Q: What does HSEsol give for the (001) surface of rock-salt SnTe (Fm-3m) (12.6 Å film)?
A: The conduction band minimum below the vacuum level is 3.6 eV.
Measurements on SnTe (cubic, Fm-3m) find an electron affinity of 4.5 eV (298 K).

Q: What does r2SCAN give for the (100) facet of CuBiOTe (P4/nmm) (4.0 Å film) (remark: doubtful: it includes the strain energy of another functional's geometry)?
A: The surface formation energy is 0.3 J/m².

Q: What does HSEsol give for the (111) facet of silicon (18.9 Å film, hydrogen-capped)?
A: The ionisation energy is 5.1 eV.

Task: estimate the PBE+D3(BJ) result for a neutral I-site vacancy (site 2 of 2) in ZnI<sub>2</sub>O<sub>6</sub> (P3) (27-atom cell, from the pure elements).
Answer: formation energy 7.2 eV

Q: What does revPBE give for a neutral Zr-on-Ta antisite defect (site 3 of 3) in Zr<sub>2</sub>Ta<sub>5</sub>C<sub>7</sub> (P-1) (28-atom cell)?
A: The DOS near E<sub>F</sub> (about ±0.4 eV) is 0.285 states/eV per atom.

Task: estimate the LDA result for a sheet of SiH (P-3m1) (4 layers).
Answer: cleavage energy E<sub>cl</sub> 0.2 J/m²

Task: estimate the LDA result for the (010) facet of MgCdZn<sub>2</sub>O<sub>4</sub> (Amm2) (7.9 Å film).
Answer: ionisation energy 5.8 eV

Task: estimate the PBEsol result for a neutral Y-site vacancy (3-fold site) in Sr<sub>2</sub>Y<sub>2</sub>CP<sub>2</sub> (P-6m2) (28-atom cell).
Answer: DOS near E<sub>F</sub> (about ±0.4 eV) 0.375 states/eV per atom

Task: estimate the PBEsol result for a neutral Si-on-Ge antisite defect in GeSi<sub>11</sub> (P3m1) (48-atom cell, Si-rich) (remark: doubtful).
Answer: formation energy 0.2 eV

Q: What does PBEsol give for the (010) surface of MgGeAs2 (Pna21) (12.6 Å film)?
A: The mean nearest-neighbour distance is 2.448 Å, the slab thickness between the outermost nuclei is 11.37 Å and the minimum nearest-neighbour distance is 2.305 Å.

Q: What does PBEsol give for the (110) surface of KAlTi2O6 (Amm2) (6.4 Å film)?
A: The mean nearest-neighbour distance is 1.837 Å, the slab thickness between the outermost nuclei is 5.372 Å and the minimum nearest-neighbour distance is 1.684 Å.

Task: estimate the LDA result for the (100) surface of TaTe4 (P4/mcc) (6.6 Å film) (remark: doubtful: it includes the strain energy of another functional's geometry).
Answer: surface formation energy 0.3 J/m²

Q: What does PBEsol give for the (100) facet of ZrCuSiP (P4/nmm) (5.3 Å film)?
A: The work function Φ is 4.7 eV.

Task: estimate the LDA result for the (001) facet of hafnium digermanide (Cmcm) (3.7 Å film).
Answer: calculated bandgap energy 0.0 eV
In experiments on bulk HfGe2 (Cmcm), the band gap is 0 eV (a metal, no gap).

Q: What does PET-OMat-S+D3(BJ) (machine-learned potential) give for In<sub>4</sub>Al<sub>3</sub>GaS<sub>2</sub>Se<sub>6</sub> (P3m1)?
A: The formation energy per atom is -0.6 eV per atom.

Task: estimate the BLYP result for a (0001) film of tantalum digermanide (about 9 Å thick, with W for the outermost Ta) (remark: doubtful: the average over energy may be far from the value at the Fermi level itself, and can even change the other way).
Answer: DOS near E<sub>F</sub> (about ±0.2 eV) 0.619 states/eV per atom

Q: What does r2SCAN+D3(BJ) give for a sheet of SnPt<sub>2</sub>S<sub>6</sub> (P-31m) (1 layer)?
A: The calculated bandgap energy is 2.3 eV.

Task: estimate the PBEsol result for SnPb<sub>3</sub>Se<sub>2</sub>Te<sub>2</sub> (C2/m).
Answer: atomic volume 30 Å3/atom

Q: What does PBE give for the (100) surface of NiPb3P4 (I-42m) (14.8 Å film)?
A: The mean nearest-neighbour distance is 2.386 Å, the slab thickness between the outermost nuclei is 13.26 Å and the minimum nearest-neighbour distance is 2.137 Å.

Task: estimate the PBEsol result for Nb<sub>4</sub>As<sub>3</sub>P (Cm).
Answer: DOS near E<sub>F</sub> (about ±0.4 eV) 0.262 states/eV per atom

Q: What does PBE give for the (100) facet of CaZn<sub>2</sub>Si<sub>2</sub> (Imm2) (8.2 Å film)?
A: The mean nearest-neighbour distance is 2.615 Å, the slab thickness between the outermost nuclei is 6.393 Å and the minimum nearest-neighbour distance is 2.446 Å.

Q: What does PET-MAD-S 1.6 (machine-learned potential) give for a neutral Zr vacancy in Zr2InC MAX phase (P63/mmc) (32-atom cell, from the pure elements)?
A: The formation energy is 4.7 eV.

Task: estimate the PBEsol result for a (001) film of TiC (about 11 Å thick, with Zr for the outermost Ti).
Answer: calculated bandgap energy 0.0 eV

Task: estimate the PBEsol result for a C substitutional on N in germanium nitride (I-43d) (1 in 16).
Answer: calculated largest gap near E<sub>F</sub> 0.707 eV and calculated highest occupied to lowest unoccupied eigenvalue gap 0.707 eV

Q: What does PBE+D3(BJ) give for Nb substituting for W (site 1 of 2) in WMoS3Se (P3m1) (1 in 6) (remark: doubtful)?
A: The unit-cell parameter c is 24.42 Å.

Task: estimate the r2SCAN result for a neutral O-site vacancy (site 1 of 4) in yttrium niobate (P2<sub>1</sub>) (24-atom cell, from the pure elements) (remark: doubtful: it includes the strain energy of another functional's geometry).
Answer: formation energy 5.6 eV

Q: What does PBEsol give for a Nb substitutional on Ta (site 1 of 2) in NaLiTa<sub>2</sub>O<sub>6</sub> (R3) (1 in 8)?
A: The calculated largest gap near E<sub>F</sub> is 3.226 eV and the calculated highest occupied to lowest unoccupied eigenvalue gap is 3.226 eV.

Task: estimate the PBEsol result for the (11-20) facet of InAlCO (P3m1) (3.4 Å film).
Answer: calculated smallest valence-to-conduction band gap at the same k-point 1.028 eV

Task: estimate the SevenNet-l3i5 (machine-learned potential) result for Cs<sub>2</sub>SiCl<sub>3</sub>F<sub>3</sub> (Fmm2) (remark: doubtful: the cell and its end members may not have kept one structure).
Answer: alloy formation enthalpy from the Fm-3m parent compounds Cs<sub>2</sub>SiF<sub>6</sub> and Cs<sub>2</sub>SiCl<sub>6</sub> 6.612 meV per atom

Task: estimate the r2SCAN result for the (11-20) surface of TaNbC (P3m1) (6.2 Å film).
Answer: surface formation energy 3.5 J/m²

Task: estimate the PBEsol result for Sn2AsP (P4/mmm).
Answer: atomic volume 22 Å3/atom

Task: estimate the r2SCAN+rVV10 result for a sheet of Ti2Cl3Br3 (R3) (1 layer).
Answer: magnetic moment 0.2 μ_B/atom